DFT results

Within r2SCAN on r2SCAN+rVV10 geometries, an F atom (in C5HF6O2; bonded to C; F-C 1.33 Å; one of 2 alike) of reacted hexafluoroacetylacetone (enol) (split into C5HF6O2 (on Hf) and H (on O)) on pristine (-111) facet of m-HfO₂ (0.76 nm⁻² coverage) (remark: other products may be lower) is found to have a Bader charge of F (ground state) of -0.66 e, a Bader charge of F (with the core hole, counting its charge) of 0.07 e and an adsorbate's gain of Bader electrons with the core hole (which overstates the charge transfer) of 0.10.

Within r2SCAN on r2SCAN+rVV10 geometries, an F atom (in a molecule with no bond to the surface; bonded to C; one of 6 alike) of intact adsorbed hexafluoroacetylacetone (enol) on CH₃-terminated amorphous SiO₂ (4.1 Si-CH₃ nm⁻²) (0.69 nm⁻² coverage) (remark: one small patch, and a learned potential made the glass; at best metastable, as a reacted form is lower) is found to have a Bader charge of F (ground state) of -0.66 e, a Bader charge of F (with the core hole, counting its charge) of 0.07 e, an adsorbate's gain of Bader electrons with the core hole (which overstates the charge transfer) of 0.04 and a range of the initial-state F 1s shifts over the like atoms (highest less lowest) of 0.10 eV.

A surface F atom (bonded to 2 Zr; 0.9 Å below the surface's top heavy atom; one of 9 alike) of ZrO₂(-111) (monoclinic, fluorinated, F coverage 18.0 nm⁻²) was studied in r2SCAN on r2SCAN+rVV10 geometries (remark: the surface is metastable, as it has a lower form), where its Bader charge of F (ground state) equals -0.73 e, its Bader charge of F (with the core hole, counting its charge) equals -0.01 e and its range of the initial-state F 1s shifts over the like atoms (highest less lowest) equals 0.44 eV.

Within r2SCAN on r2SCAN+rVV10 geometries, an F atom (bonded to C; one of 6 alike) of intact adsorbed hexafluoroacetylacetone (enol) on amorphous Al₂O₃ with 7.2 OH groups/nm² (0.90 nm⁻² coverage) (remark: one small patch, and a learned potential made the glass; the surface is metastable, as it has a lower form) is found to have a Bader charge of F (ground state) of -0.66 e, a Bader charge of F (with the core hole, counting its charge) of 0.07 e, an adsorbate's gain of Bader electrons with the core hole (which overstates the charge transfer) of 0.10 and a range of the initial-state F 1s shifts over the like atoms (highest less lowest) of 0.38 eV.